Simulation summary

gaseous GaCl2(OSiMe3)⁻ (doublet, anion of: dichloro(trimethylsiloxo)gallium) was studied in ωB97X-D3(BJ), where its minimum Ga–Cl distance between central atom and ligand equals 2.264 Å, its longest Ga–Cl distance from the central atom to a ligand equals 2.274 Å, its distance between the gallium and oxygen atoms equals 1.842 Å, its Cl–Ga–Cl angle equals 107 °, its minimum Cl-Ga-O angle equals 106 ° and its largest chlorine–gallium–oxygen bond angle equals 107 °.
gaseous GaCl3(NHMe2)⁻ (doublet, anion of: trichloro(dimethylamine)gallium) was studied in ωB97X-D3(BJ), where its minimum Ga–Cl distance between central atom and ligand equals 2.294 Å, its longest Ga–Cl distance from the central atom to a ligand equals 2.471 Å, its distance between the gallium and nitrogen atoms equals 2.168 Å, its smallest angle subtended at gallium by two bonded chlorine atoms equals 104 °, its largest Cl–Ga–Cl bond angle equals 147 ° and its minimum Cl-Ga-N angle equals 81 °.
gaseous GaCl2(OiPr) was studied in PBE0-D3(BJ), where its shortest Ga–Cl bond distance between the central atom and a ligand equals 2.103 Å, its longest Ga–Cl coordination distance at the Ga center equals 2.118 Å, its distance from the central Ga to the ligand O atom equals 1.750 Å, its IAO net atomic charge on the central gallium atom equals 0.97 e and its q(Ga) of the central atom from Bader analysis equals 1.71 e.